Calculated properties

Formula; Method; Remark; Result
free-standing 2H-WSe₂ monolayer containing Mo_W beside V_Se; HSE06; not checked against measurements; formation energy when neutral (from bcc Mo, bcc W and solid Se) 2.56 eV
N substituting for S beside an empty S site in the other S sublayer of an unsupported 2H-MoS₂ monolayer; HSE06; not checked against measurements; formation energy when neutral (from N2 gas and α-S) 4.18 eV
Ga_S defect in a free-standing 2H-WS₂ monolayer; HSE06; not checked against measurements; formation energy when neutral (from solid Ga and α-S) 3.70 eV